{"compound": "IrNiScTi", "space_group": "F-43m, #216", "system": "(110)-oriented surface, 10.9 Å film", "method": "rMS-RPBEl", "WF [eV]": 3.7}
{"compound": "Eu2O2S", "space_group": "P-3m1, #164", "system": "(10-11)-oriented surface, 5.9 Å film", "method": "HISS", "remark": "doubtful: it includes the strain energy of another functional's geometry", "specific surface energy [J m-2]": 1.7}
{"compound": "HfLaN3Nb", "space_group": "P2_1/m, #11", "system": "(100)-oriented surface, 16.7 Å film", "method": "SevenNet-l3i5 (machine-learned potential)", "specific surface energy [J m-2]": 1.6}
{"compound": "Hf4In2N7Sc", "space_group": "C2/m, #12", "system": "In-site Pb, 1 in 4", "method": "DFT-HSE06", "density of electronic states g(E) within roughly 0.4 eV on either side of the Fermi level [states/eV per atom]": 0.132}
{"compound": "As2Cd", "space_group": "I4_122, #98", "system": "Cd-site Ir, 1 in 8", "method": "DFT-r2SCAN", "unit-cell parameter a [Å]": 8.018, "unit-cell parameter c [Å]": 4.618, "average distance from the dopant site to its 4 nearest neighbors [Å]": 2.432, "volumetric strain based on volume per atom [%]": -2.713}
{"compound": "Br6Ca2Pb", "space_group": "C2/m, #12", "method": "SevenNet-l3i5+D3(BJ) (machine-learned potential)", "lowest optical phonon frequency at Γ (imaginary shown as negative) [1/cm]": 15.42}
{"compound": "Cd2MgS4Zn", "space_group": "R3m, #160", "system": "(11-20)-oriented surface, 8.0 Å film", "method": "GAM", "conduction band minimum below the vacuum level [eV]": 3.8}
{"compound": "AlCuRhSc", "space_group": "F-43m, #216", "method": "PBEsol+DMFT", "largest screened d-shell local moment in the paramagnetic phase [μ_B]": 0.058, "highest instantaneous on-site magnetic moment of the d electrons [μ_B]": 1.150, "quasiparticle mass enhancement factor m*/m_b": 1.036}
{"compound": "AlCaPt2Sc", "space_group": "I-4m2, #119", "system": "neutral interstitial H, 25-atom cell, from the pure elements", "method": "DFT-PBEsol", "formation energy [eV]": -0.1}
{"compound": "As2NbSi2Ti", "space_group": "P4mm, #99", "system": "neutral As vacancy defect (next to 4 As, 4 Nb and 1 Ti), 24-atom cell", "method": "DFT-HSE06", "density of electronic states g(E) within roughly 0.4 eV on either side of the Fermi level [states/eV per atom]": 0.309}
{"compound": "O3W", "space_group": "P2_1/m, #11", "method": "r2SCAN+rVV10", "unit-cell parameter a [Å]": 3.766, "cell parameter along the b axis [Å]": 3.758, "unit-cell parameter c [Å]": 7.172, "mass density [g/cm^3]": 7.860, "mean nearest-neighbour (NN) spacing [Å]": 1.810, "mean separation ⟨d⟩ between tungsten and its 4 closest neighbors [Å]": 1.863, "experimental value": "O3W (P21/c): density = 7.16 g/cm³"}
{"compound": "CrS2", "space_group": "R3m, #160", "system": "nanosheet, 2 layers", "method": "HSE06+D3", "electron band mass [m0]": 0.66}
{"compound": "BaIrO5", "space_group": "P-1, #2", "system": "(010)-oriented surface, 11.6 Å film", "method": "vdW-DF-cx", "WF [eV]": 4.7}
{"compound": "Ga4In2SeTe5", "system": "nanosheet", "method": "DFT-PBEsol", "remark": "doubtful", "valence band maximum below the vacuum level [eV]": 5.1}
{"compound": "CoPdTi2", "space_group": "P4/mmm, #123", "method": "EAM (force field)", "volume per atom [A^3/atom]": 15}
{"compound": "IrNiY2", "space_group": "Fm-3m, #225", "system": "neutral Y vacancy defect, 32-atom cell, from the pure elements", "method": "mBEEF", "remark": "doubtful: it includes the strain energy of another functional's geometry", "formation energy [eV]": 3.3}
{"compound": "Cu2O4Y", "space_group": "I4_1/a, #88", "system": "Y-site Gd, 1 in 4", "method": "DFT-r2SCAN", "density of electronic states g(E) within roughly 0.4 eV on either side of the Fermi level [states/eV per atom]": 0.230, "spin polarisation of the electronic states near the Fermi level [%]": 88.35, "cell spin magnetic moment [μ_B]": 11, "maximum local spin moment [μ_B]": 6.954}
{"compound": "Ru2Al3", "space_group": "I4/mmm", "system": "Ag substituting for Ru, 1 in 10", "method": "rVV10", "density of electronic states g(E) within roughly 0.4 eV on either side of the Fermi level [states/eV per atom]": 0.262}
{"compound": "Au10NbV", "space_group": "C2/m, #12", "method": "MACE-MPA-0 (machine-learned potential)", "remark": "not the ground state", "volume per atom [A^3/atom]": 18}
{"compound": "AgCuHgSnTe4", "space_group": "I-4, #82", "system": "neutral Hg vacancy defect, 32-atom cell", "method": "r2SCAN+rVV10", "calculated energy separation between the highest filled and lowest empty states [eV]": 0.000}
{"compound": "ordered Ga0.2Al0.8Sb", "space_group": "I-4, #82", "system": "neutral interstitial Cu, 30-atom cell, from the pure elements", "method": "DFT-PBEsol", "formation energy [eV]": 1.4}
{"compound": "Ir6Ta7", "space_group": "R-3m, #166", "method": "DFT-PBEsol", "volume per atom [A^3/atom]": 16}
{"compound": "MgPSe3", "system": "Se-site Te in a sheet, 1 in 24", "method": "DFT-r2SCAN", "conduction band minimum below the vacuum level [eV]": 3.8}
{"compound": "CuAgZnZrSe4", "space_group": "C2", "method": "MN15", "median optical excitation energy [eV]": 6.611}